RPBE on rescaled r2SCAN geometries run on W [#223], S at an interstitial site (S_i), most stable position, S coordination: 5 W, S source: S2(g) (remark: not checked against measurements) finished: energy of solution ΔE_sol (ZPE not included) = 3.41 eV, dissolution energy with r2SCAN zero-point correction = 3.48 eV
r2SCAN+rVV10 on rescaled r2SCAN geometries run on IrSi [#62], V_Ir–F complex, F adjacent to 1 Si and 1 Ir, including the cost of creating the vacancy, HF as F source with H2 as by-product, elemental reservoir for the removed Ir (remark: not checked against measurements) finished: energy of solution ΔE_sol (ZPE not included) = 2.75 eV, dissolution energy with r2SCAN zero-point correction = 2.70 eV
RPBE on r2SCAN geometries run on TiSi2 [Cmcm], Ag on Si's site, the lowest of the inequivalent sites (remark: not checked against measurements) finished: solution energy of Ag relative to bulk Ag and bulk Si = 0.81 eV
DFT (r2SCAN) run on NiSi2 [Fm-3m], interstitial O, most stable site, O next to 2 Si and 1 Ni, O taken from H2O with release of H2 (remark: not checked against measurements) finished: energy of solution ΔE_sol (ZPE not included) = 1.48 eV, solution energy E_sol including zero-point energy = 1.27 eV
rev-vdW-DF2 on r2SCAN+rVV10 geometries run on a-GeSe, one N2 molecule, at the minimum-energy site of one simulation cell, centre 3.34 Å from the closest atom of the guest-free glass, closest contact N···Ge = 3.35 Å (remark: not checked against measurements; a learned potential made the glass) finished: solution energy (relative to the free gas, negative if bound) = -0.21 eV
RPBE on r2SCAN geometries run on NbN [#187], substitutional Ga on the Nb site (Ga_Nb), rich limits from the elemental reference phases or the onset of spontaneous vacancy formation, neglecting secondary compound phases (remark: not checked against measurements) finished: heat of solution of bulk gallium at the Nb-rich limit = 3.90 eV, heat of solution of bulk gallium at the N-rich limit = 1.99 eV
HSE06 on r2SCAN geometries run on single Ir interstitial in borosilicate glass containing four B per 15 Si atoms, total charge +2, EF halfway between the band edges, sample mean over cells with the metal at each cell's lowest-energy site (remark: not checked against measurements; the glass is a bond-switching model) finished: E_sol (ref. free Ir atom) = 0.67 eV
optB86b-vdW on r2SCAN geometries run on PtAl2 [#225], substitutional Co on the Pt site (Co_Pt), rich limits from the elemental reference phases or the onset of spontaneous vacancy formation, neglecting secondary compound phases (remark: not checked against measurements) finished: heat of solution of bulk cobalt at the Pt-rich limit = 1.81 eV, heat of solution of bulk cobalt at the Al-rich limit = -0.85 eV
DFT (r2SCAN) run on HfC [#225], substitutional Ni on the C site (Ni_C) (remark: not checked against measurements) finished: heat of solution of nickel (references: bulk Ni, diamond-phase carbon) = 3.66 eV
DFT (r2SCAN) run on WC [#187], Re at an interstitial site (Re_i) (remark: not checked against measurements) finished: solution energy of Re relative to bulk Re = 11.62 eV
PBEsol on r2SCAN geometries run on Pd2Si [P-62m], Sb on Pd's site, the lowest of the inequivalent sites (remark: not checked against measurements) finished: solution energy of Sb relative to bulk Sb and bulk Pd = 2.02 eV
RPBE on r2SCAN geometries run on ZrSi2 [#63], Li at an interstitial site (Li_i) (remark: not checked against measurements) finished: solution energy of Li relative to bulk Li = 0.90 eV
PBEsol on rescaled r2SCAN geometries run on RuO2 [P42/mnm], S trapped at a vacancy of Ru, S next to 3 O, including the vacancy's formation, S taken from S2 gas, removed Ru referred to the pure element (remark: not checked against measurements; run without spin, though r2SCAN would give the crystal moments) finished: energy of solution ΔE_sol (ZPE not included) = 1.52 eV, dissolution energy with r2SCAN zero-point correction = 1.59 eV
HSE06 on r2SCAN geometries run on an extra Pt atom in hydrogenated amorphous silicon carbonitride (SiCN:H) with 39% H, charge +3, Fermi level at mid-gap, mean over cells' lowest sites (remark: not checked against measurements; the glass is a bond-switching model; charge or spin leaves the guest in some cells; the glass settled further in some cells) finished: E_sol (ref. free Pt atom) = 1.68 eV
PBEsol on r2SCAN geometries run on AlIr [Pm-3m, #221], Bi substitutional on Al (remark: not checked against measurements) finished: solution energy of Bi relative to bulk Bi and bulk Al = 6.26 eV
DFT (r2SCAN) run on Ta4N5 [#87], substitutional Ni on the N site (Ni_N), lowest-energy inequivalent site, rich limits bounded by the elemental phases or spontaneous vacancy formation, competing compounds not considered (remark: not checked against measurements) finished: heat of solution of bulk nickel at the Ta-rich limit = 0.98 eV, heat of solution of bulk nickel at the N-rich limit = 2.55 eV
PBEsol on rescaled r2SCAN geometries run on Ru2Al3 [#139], V_Al–S complex, symmetry-distinct Al site of lowest energy, 4 S–Ru and 5 S–Al contacts, vacancy creation included, S via conversion of H2S to H2, elemental Al reservoir (remark: not checked against measurements) finished: energy of solution ΔE_sol (ZPE not included) = 0.48 eV, dissolution energy with r2SCAN zero-point correction = 0.40 eV
PBEsol on r2SCAN geometries run on TaN [#189], substitutional In on the N site (In_N), rich limits from the elemental reference phases or the onset of spontaneous vacancy formation, neglecting secondary compound phases (remark: not checked against measurements; may not be converged with the cell's size) finished: heat of solution of bulk indium at the Ta-rich limit = 9.03 eV, heat of solution of bulk indium at the N-rich limit = 11.71 eV
PBEsol on r2SCAN geometries run on OsAl [#221], substitutional Li on the Os site (Li_Os) (remark: not checked against measurements) finished: solution energy of Li relative to bulk Li and bulk Os = 0.34 eV
optB86b-vdW on r2SCAN geometries run on NbC [#225], substitutional Ti on the Nb site (Ti_Nb) (remark: not checked against measurements) finished: solution energy of Ti relative to bulk Ti and bulk Nb = -0.86 eV
r2SCAN+rVV10 on rescaled r2SCAN geometries run on TiN [Fm-3m], C trapped at a vacancy of N, C next to 6 Ti, including the vacancy's formation, C taken from CH4 with release of H2, removed N referred to the pure element (remark: not checked against measurements) finished: energy of solution ΔE_sol (ZPE not included) = 2.92 eV, dissolution energy with r2SCAN zero-point correction = 2.38 eV
DFT (r2SCAN) run on Co_i in amorphous TiSi2O6, total charge +3, EF halfway between the band edges, sample mean over cells with the metal at each cell's lowest-energy site (remark: not checked against measurements; a learned potential made the glass) finished: solution energy referenced to bulk Co = 1.83 eV, E_sol (ref. free Co atom) = -2.79 eV
RPBE on r2SCAN geometries run on Ti2AlN [P63/mmc], Rh on Al's site (remark: not checked against measurements) finished: solution energy of Rh relative to bulk Rh and bulk Al = -0.09 eV
HSE06 on r2SCAN geometries run on an extra Rh atom in amorphous La2O3, charge 0, mean over cells' lowest sites (remark: not checked against measurements; a learned potential made the glass; the glass settled further in some cells; an electronic state is unsure) finished: E_sol (ref. free Rh atom) = -2.89 eV